Calculated properties

Formula & Space group & System & Theory & Remark & Result \\
\hline
indium(III) arsenide & - & Ni-for-In substitution & r²SCAN+rVV10, against HSE06's band edges & - & acceptor level position above Ev 0.30 eV; distance of the deepest charge transition level from the closer band edge 0.13 eV \\
ordered Ga0.75Al0.25P & No. 121 & Mg-for-Ga substitution & a hydrogen-like model (on r²SCAN's band mass) & a hydrogen-like estimate & acceptor level position above Ev 0.07 eV; distance of the deepest charge transition level from the closer band edge 0.07 eV \\
aluminium monoxycarbide & No. 166 & P-for-O substitution & a hydrogen-like model (on r²SCAN's band mass) & a hydrogen-like estimate & acceptor level position above Ev 0.07 eV; distance of the deepest charge transition level from the closer band edge 0.07 eV \\
Ba3ScBi3 & Cmce & Mn on Sc's site & r²SCAN+rVV10, against HSE06's band edges & - & acceptor level position above Ev 0.25 eV; distance of the deepest charge transition level from the closer band edge 0.25 eV \\
AgGaTeSe & I212121 & interstitial O & r²SCAN+rVV10, against HSE06's band edges & - & acceptor level position above Ev 1.12 eV; distance of the deepest charge transition level from the closer band edge 0.20 eV \\
ordered Mg0.5Zn0.5Te & No. 115 & Ag-for-Mg substitution & r²SCAN+rVV10, against HSE06's band edges & - & acceptor level position above Ev 0.63 eV; distance of the deepest charge transition level from the closer band edge 0.63 eV \\
HgCd2S3 & No. 9 & Ag-for-Cd substitution & r²SCAN+rVV10, against HSE06's band edges & - & acceptor level position above Ev 0.60 eV; distance of the deepest charge transition level from the closer band edge 0.60 eV \\
Cu2MoO4 & No. 70 & As-for-Mo substitution & r²SCAN, against HSE06's band edges & - & acceptor level position above Ev 0.58 eV; distance of the deepest charge transition level from the closer band edge 0.58 eV; defect PL peak position 1.66 eV; classical carrier capture barrier ΔEb 2.30 eV \\
Mg3CdSe4 & P-43m & Ag on Mg's site & r²SCAN+rVV10, against HSE06's band edges & - & acceptor level position above Ev 1.33 eV; distance of the deepest charge transition level from the closer band edge 1.33 eV \\
AgMg2InTe4 & No. 121 & Zn-for-In substitution & a hydrogen-like model (on r²SCAN+rVV10's band mass) & a hydrogen-like estimate & acceptor level position above Ev 0.15 eV; distance of the deepest charge transition level from the closer band edge 0.15 eV \\
AgGaTeS & No. 9 & Ni-for-Ga substitution & r²SCAN+rVV10, against HSE06's band edges & - & acceptor level position above Ev 0.52 eV; distance of the deepest charge transition level from the closer band edge 0.52 eV \\
Cu2GeO3 & No. 9 & Y-for-Ge substitution & r²SCAN, against HSE06's band edges & - & acceptor level position above Ev 0.61 eV; distance of the deepest charge transition level from the closer band edge 0.61 eV; defect PL peak position 0.73 eV; classical carrier capture barrier ΔEb 0.64 eV \\